Simulation summary

- diamond-cubic germanium (space group Fd-3m, cubic), H in an interstitial position, net charge -1 per defect, number density 1 x 10^20/cm^3, scattering by free charge carriers excluded: HSE06 (partly with r2SCAN force constants) + T-matrix and Boltzmann transport (remark: the same calculation in r2SCAN missed its lab check on dopants that give free carriers; from a small supercell, whose images affect the defect strongly) phonon thermal conductivity at 200 K 68.9 W/m-K, phonon thermal conductivity at 400 K 36.7 W/m-K, phonon thermal conductivity at 600 K 25.1 W/m-K
- ZnInGaO4 (space group R3m), Au on Ga's site, ordered model, neutral, 1e20 defects/cm³, averaged over directions: PBEsol (partly with r2SCAN force constants) + T-matrix and Boltzmann transport (remark: the same calculation in r2SCAN missed its lab check; the real, disordered material conducts heat much less well) phonon thermal conductivity at 200 K 24.2 W/m-K, phonon thermal conductivity at 400 K 12.1 W/m-K, phonon thermal conductivity at 600 K 8.16 W/m-K
- Ru(0001), with a full layer of H in fcc hollows, C atom (in C2H7N, which has no bond to the surface; bonded to 3 H and N; one of 2 alike) of reacted Sn(NMe2)4 (split into C6H18N3Sn (on Ru) and C2H7N (with H from the slab, with no bond to the surface)), coverage 0.99 per nm²: r2SCAN+rVV10 (remark: other products may be lower) shortest C–H bond length 1.09 Å, maximum C–H bond length 1.10 Å, length of the C–N bond 1.46 Å, height above the topmost non-hydrogen atom of the adsorbate-free surface 3.7 Å
- bare, unpassivated (-111) surface of the monoclinic polymorph of HfO2, C atom (bonded to 3 H and C) of intact adsorbed acetic acid, at a coverage of 0.76/nm²: r2SCAN+rVV10 (remark: at best metastable, as a reacted form is lower) length of the C–H bond 1.09 Å, d_C-C 1.51 Å, height above the topmost non-hydrogen atom of the adsorbate-free surface 2.3 Å
- amorphous indium gallium zinc oxide with an atomic ratio of In:Ga:Zn = 4:1:1, O atom (bonded to 2 In and 2 Ga; 2.94 Å from the defect) at an O vacancy holding one H (charge +1; as H on metal; the missing O was bonded to 3 In and 1 Ga; nearest metals In at 2.2 Å, In at 2.3 Å, Zn at 2.8 Å, In at 2.8 Å and Ga at 3.3 Å): LAK on r2SCAN geometries (remark: such values missed their lab check; a learned potential made the glass) C_Q(¹⁷O) 3.68 MHz
- amorphous SiO2 with 4.1 OH per nm², reaction O-H* + Ru(PhEt)(Et-chd) → O-Ru(PhEt)(Et-chd·H)* (Ru(PhEt)(Et-chd) = (1-ethyl-1,4-cyclohexadiene)(ethylbenzene)ruthenium) at a full inhibitor layer of acetic acid (bound by AcOH + OH* → C2H3O2* + H2O; 3.4 per nm²), less one molecule per cell,, 1.45 nm² cell: HSE06-D3(BJ)//r2SCAN+rVV10 (remark: not checked against measurements; a spectator ligand has slipped on or left its metal; one patch of a glass that a learned potential made; the slab has a lower form) energy of the adsorbed products relative to the separated reactants 0.29 eV
- adsorbed atomic H on Al-terminated Al3Ti(110): optB88-vdW//rev-vdW-DF2 (remark: the same calculation in rev-vdW-DF2 missed its lab check) formation energy referenced to gas-phase H2 -0.14 eV
- Si(001) with an overlayer of Si4O5N2, Si atom (bonded to 4 Si at 2.35 to 2.44 Å; 3.8 Å from the defect's centre; 3.2 Å into the Si from the interface) at a Si vacancy (charge 0; 0.6 Å into the Si from the interface) in a stack: r2SCAN ΔSCF on HSE06 geometries (remark: atoms' shifts narrowly missed their lab check; one small model of the interface; atoms move off their sites; the frozen core made Si's shifts 12% too large in test molecules) Si 2p CLS vs. the average BE inside defect-free Si 0.10 eV